Simulation summary

| crystal | space group | case | theory | result | experiment |
|---|---|---|---|---|---|
| potassium indium telluride (KInTe₂) | No. 140 | - | r2SCAN, of the electrons alone, at long wavelengths | birefringence δ 0.459; optical index n 2.621 | - |
| intermetallic Pd₃Ga₇ | No. 229 | - | DFT-r2SCAN | density 7.92 g/cm³; atomization energy per atom 3.64 eV/atom; density of states at the Fermi level 0.204 per eV per atom | - |
| lithium copper silicide (Li₂CuSi) | No. 216 | - | DFT-r2SCAN | atomic volume 12.2 Å³ per atom | - |
| chromium oxide (CrO₃) | No. 40 | - | the Bethe-Salpeter equation (on r2SCAN's bands) | BSE-calculated electron–hole binding energy of the lowest-lying spin-singlet exciton 1.666 eV; first bright exciton energy above S_1 0.000 meV; total oscillator strength of the lowest bright exciton 0.18 per nm³; polarization-maximized oscillator strength of the lowest bright excitonic transition 0.5 per nm³; energy of the lowest singlet exciton relative to the lowest triplet 529.0 meV | - |
| potassium niobium chloride (KNbCl₆) | No. 146 | - | r2SCAN+rVV10 | atomic volume 28.8 Å³ per atom | - |
| Lu₆B₄O₂₂C₄ | No. 14 | gap: HSE06, wavelength: 420, thickness: 500 | an independent-particle absorption spectrum (r2SCAN, shifted to HSE06's gap) | calculated absorption onset relative to the band gap 0.00 eV; refractive index at a wavelength of 420 nm 1.74; Δn(420 nm) 0.037 | - |
| tin sulfide (SnS) | No. 40 | - | DFT-r2SCAN | effective mass of electrons 0.21 m₀ | SnS (Pnma): electron mass = 0.45 m_e (density-of-states, approximate) |
| NdSbTe | P4/nmm | - | r2SCAN+rVV10 | E_f -1.38 eV/atom | - |
| thallium cadmium zirconium sulfide (Tl₂CdZrS₄) | No. 15 | - | DFT-r2SCAN | effective mass of electrons 0.59 m₀ | - |
| TeCl₄ | No. 92 | - | r2SCAN+rVV10 | E_f -0.76 eV/atom | TeCl4 (C2/c): formation enthalpy = -326.4 kJ/mol (298 K) |
| barium manganese cadmium antimonide (Ba₃Mn₂Cd₄Sb₆) | No. 139 | - | r2SCAN+rVV10 | effective mass of electrons 0.25 m₀ | - |
| TiV4B4P3 | P3m1 | - | DFT-r2SCAN | ħω_p (r²SCAN) 2.96 eV; r2SCAN square-wire resistivity ρ (w = 8 nm, T = 300 K) 37.6 uOhm cm; r2SCAN electron-phonon resistivity at 77 K in the Ziman approximation 0.97 uOhm cm; phonon-limited temperature coefficient of resistivity α (300 K) 0.47 % per K; τ_Drude (300 K, r2SCAN) 25.7 fs; maximum-to-minimum directional resistivity ratio from the r²SCAN functional 1.54 | - |
| Mg2Al2Se5 | P-3m1 | temperature: 300 | Boltzmann equation in r2SCAN+rVV10 | Tr(κ_L)/3 at 300 K from DFT (r2SCAN) and the Boltzmann transport equation 5.93 W/mK; r2SCAN BTE phonon thermal conductivity κ_ph in the direction of poorest heat conduction at 300 K 1.07 W/mK; κ_L,max/κ_L,min (r2SCAN+vdW, 300 K) 7.8; mean fractional phonon linewidth ⟨Γ/ω⟩ at T = 300 K from vdW-corrected r²SCAN 1.9 %; coherence fraction κ_C/(κ_P + κ_C) at 300 K from r2SCAN BTE calculations 2 % | - |
| zircon-type VSmO₄ | - | temperature: 300 | DFT-r2SCAN | c-axis κ_lat at 300 K from first-principles Boltzmann transport (r²SCAN) 10.41 W/mK | - |
| bismuth tin telluride (Bi₄SnTe₇) | No. 164 | - | rev-vdW-DF2 | density 7.44 g/cm³; E_hull (compound itself excluded from the hull) 4 meV atom⁻¹ | - |
| intermetallic Ti₂W₅Tc | No. 123 | - | DFT-r2SCAN | atomic volume 15.6 Å³ per atom | - |
| Li2BaGeS4 | I-42m | - | vdW-DF-cx | density 3.32 g/cm³; E_hull (compound itself excluded from the hull) -24 meV atom⁻¹ | density = 3.303 g/cm³ (tetragonal, calculated from X-ray cell) |
| Li2MgSiS4 | I-4 | - | DFT-r2SCAN | magnetization M 0.00 Bohr magnetons per atom | - |
| zinc indium aluminum sulfide (ZnInAlS₃) | No. 160 | - | DFT-r2SCAN | calculated band gap 0.66 eV | - |
| barium lead titanium oxide (Ba₂PbTiO₆) | No. 225 | - | DFT-r2SCAN | atomic volume 14.1 Å³ per atom | - |
| gamma-CdO₂H₂ | - | - | DFT-HSE06 | calculated minimum vertical gap between the valence and conduction bands 3.56 eV | - |
| uranium hafnium carbide (UHf₃C₄) | No. 139 | - | DFT-r2SCAN | calculated band gap 0.00 eV | - |
| intermetallic K₂NaBa₂Bi₃ | No. 121 | - | r2SCAN+rVV10 | magnetization M 0.00 Bohr magnetons per atom | - |
| ordered RuGa₀.₅Al₁.₅ | No. 99 | - | r2SCAN+rVV10 | magnetization M 0.00 Bohr magnetons per atom | - |